Simulation summary

Compound  Functional  Remark  Insulator mass density ρ [g/cc]  ε∞ of the gate dielectric
amorphous SiO2 on InGaP2  r²SCAN  a learned potential made the glass; this method failed its lab check  2.308  2.179